Computed values

Q: What does r2SCAN on HSE06 geometries give for Ge on N's site in wurtzite GaN (P63mc) (charge +2, spin 3/2, about C3v symmetry, nucleus: N with 4 Ga at 1.90 to 1.97 Å, 3.2 Å from the atom with the most spin, mean of 3 alike)?
A: The quadrupolar coupling constant C_Q for nitrogen-14 is 0.55 MHz and the site spin magnetisation (Voronoi-cell integration) is 0.093 electrons.

Q: What does PBEsol on HSE06 geometries give for nitrogen-site carbon complexed with silicon-site carbon in β-trisilicon tetranitride (P6_3/m) (charge 0, spin 1/2, on the N site with 3 Si at a mean 1.73 Å, about Cs symmetry, nucleus: N with 1 C at 1.53 Å and 2 Si at 1.77 Å, 2.51 Å from the atom with the most spin, mean of 2 alike) (remark: the sign means little, as η is near 1)?
A: The quadrupolar coupling constant C_Q for nitrogen-14 is -3.73 MHz.